{"compound": "CuNi2Pt2Ru3", "space_group": "I4mm, tetragonal", "method": "r2SCAN meta-GGA", "formation enthalpy [eV atom⁻¹]": 0.13}
{"compound": "NpSi(001)", "space_group": "Cmcm, orthorhombic", "system": "17.0 Å thick film", "method": "PBEsol+SOC", "work function Φ [eV]": 4.23}
{"compound": "AgAl2Cu2(101)", "space_group": "P4/mbm, tetragonal", "system": "10.3 Å thick film", "method": "HSE06 hybrid DFT", "remark": "doubtful: it includes the strain energy of another functional's geometry", "γ_surf [J/m2]": 1.14}
{"compound": "N2TiV", "space_group": "P4/mmm, tetragonal", "method": "vdW-DF-cx", "incompressibility [GPa]": 308}
{"compound": "MoTa2W9", "space_group": "I4/mmm, tetragonal", "method": "MVS", "density of states within about 0.4 eV of the Fermi energy [states/eV per atom]": 0.340}
{"compound": "CuGaMg2S4", "space_group": "I-42m, tetragonal", "method": "r2SCAN meta-GGA", "lattice constant a [Å]": 5.493, "cell parameter along the c axis [Å]": 10.92}
{"compound": "GaPdY2", "space_group": "Fm-3m, cubic", "system": "neutral point defect Va_Pd, periodic cell with 32 atoms", "method": "WC", "density of states within about 0.4 eV of the Fermi energy [states/eV per atom]": 0.707}
{"compound": "Li4SrAs2", "space_group": "R-3m", "system": "(11-20) surface, 4.4 Å film", "method": "mBEEF", "computed band gap Eg [eV]": 1.02}